Compound; Symmetry; Case; Functional; Remark; ΔHf (EF = E_VBM + Eg/2) [eV]; Most stable charge state with the Fermi level at midgap [e]; Formation energy at the VBM for charge state +1 [eV]; Formation energy at the VBM for charge state 0 [eV]; Formation energy at the VBM for charge state -1 [eV]; Formation energy at the VBM for charge state -2 [eV]
ordered Ga0.75Al0.25P; P-43m; Cr_Ga defect, chemically ordered alloy, elemental reservoirs (Δμi = 0 for all species); DFT-HSE06; "a hybrid suits this metal reservoir poorly; not checked against measurements"; 1.44; -1; 1.20; 1.62; 2.59; 4.64